Calculated properties

Task: estimate the HSE06 on r2SCAN geometries result for a Ga atom (bonded to 4 O; 3.26 Å from the defect) at interstitial H (charge -1; as H on metal; nearest metals Ga at 1.6 Å, Ga at 2.5 Å, Ga at 3.0 Å, Ga at 3.2 Å and Ga at 3.3 Å) in amorphous Ga2O3 (remark: such values missed their lab check; a learned potential made the glass; usually not the lowest form at this charge; includes a lasting rearrangement of the glass).
Answer: quadrupole coupling C_Q of ⁷¹Ga 5.9 MHz

Q: What does LAK on r2SCAN geometries give for a Ga atom (bonded to 4 O; 3.15 Å from the defect) at an O vacancy holding two H (charge +2; as one H on metal and a hydroxyl; the missing O was bonded to 3 Ga; nearest metals Ga at 1.8 Å, Ga at 2.1 Å, Ga at 2.1 Å, Ga at 3.1 Å and Ga at 3.6 Å) in a-InGaO (In:Ga = 1:5) (remark: such values missed their lab check; a learned potential made the glass)?
A: The quadrupole coupling C_Q of ⁷¹Ga is -17.6 MHz.

Q: What does LAK on r2SCAN geometries give for a Ga atom (neighbours O at 1.83, 1.83 and 1.88 Å; H at 1.62 and 2.17 Å; nearest metal Ga at 3.05 Å; 1.62 Å from the defect) at an O vacancy holding two H (charge 0; as two H on metals; the missing O was bonded to 3 Ga; nearest metals Ga at 1.7 Å, Ga at 1.9 Å, Ga at 2.3 Å, Ga at 3.3 Å and Ga at 3.4 Å) in a-GaZnO (Ga:Zn = 5:1) (remark: such values missed their lab check; a learned potential made the glass)?
A: The quadrupole coupling C_Q of ⁷¹Ga is 18.8 MHz and the field-gradient asymmetry η is 0.47.

Q: What does DFT (r2SCAN) give for a Ga atom (bonded to 4 O at 1.82 to 1.86 Å) (the 3rd highest in coupling of 3 such) in a-InGaZnO<sub>4</sub> (cooling rate 3 K/ps) (non-defective cell, melt-quench realization 6) (remark: such values missed their lab check; a learned potential made the glass)?
A: The quadrupole coupling C_Q of ⁷¹Ga is -8.3 MHz and the field-gradient asymmetry η is 0.59.

Task: estimate the HSE06 on r2SCAN geometries result for a Ga atom (bonded to 5 O at 1.85 to 2.12 Å) in a-InGaO (In:Ga = 2:1) (non-defective cell, melt-quench realization 8) (remark: such values missed their lab check; a learned potential made the glass).
Answer: quadrupole coupling C_Q of ⁷¹Ga -6.9 MHz

Q: What does LAK on r2SCAN geometries give for a Ga atom (bonded to 4 O; to 5 O without the defect; 2.31 Å from the defect) at an O vacancy (charge +2; the missing O was bonded to 1 In and 2 Ga; nearest metals Ga at 1.9 Å, Ga at 2.3 Å, In at 2.5 Å, In at 3.0 Å and Ga at 3.2 Å) in amorphous In-Ga-Zn-O (In:Ga:Zn = 2:3:1) (remark: such values missed their lab check; a learned potential made the glass)?
A: The quadrupole coupling C_Q of ⁷¹Ga is 16.0 MHz.

Task: estimate the HSE06 on r2SCAN geometries result for a Ga atom (bonded to 4 O at 1.82 to 1.88 Å) in amorphous In-Ga-Zn-O (In:Ga:Zn = 1:1:2) (non-defective cell, melt-quench realization 7) (remark: such values missed their lab check; a learned potential made the glass).
Answer: quadrupole coupling C_Q of ⁷¹Ga 18.8 MHz

Task: estimate the LAK on r2SCAN geometries result for a Ga atom (bonded to 4 O; 2.45 Å from the defect) at interstitial H (charge +1; as a hydroxyl; nearest metals In at 2.4 Å, Ga at 2.4 Å, Ga at 2.5 Å, In at 2.6 Å and In at 3.8 Å) in a-InGaO (In:Ga = 1:1) (remark: such values missed their lab check; a learned potential made the glass).
Answer: quadrupole coupling C_Q of ⁷¹Ga 18.5 MHz